Formula & System & Method & Remark & Result \\
\hline
wurtzite GaN doped with 16.7% Sc on the cation sites & (0001) epitaxial film, -2% biaxial strain, alloy modeled by one Ga$_{40}$Sc$_8$N$_{48}$ SQS & r²SCAN+rVV10 & not checked against measurements & static dielectric constant in the c-plane, strain-clamped 9.73; ε$_{33}$^S (static) 11.12 \\
reaction SiH* → H* + Si* on Si-terminated HfSi(210) (axes b < c < a) & - & harmonic transition-state theory on r²SCAN+rVV10//rev-vdW-DF2 & the same calculation in rev-vdW-DF2 missed its lab check on barriers & log10 k$_{fwd}$ (s⁻¹) at 200 °C 10.7; log10 k$_{fwd}$ (s⁻¹) at 300 °C 11.1; log10 k$_{fwd}$ (s⁻¹) at 400 °C 11.5; lg(k$_{rev}$/s⁻¹) at 300 °C, site-normalised, unit coverages 9.4 \\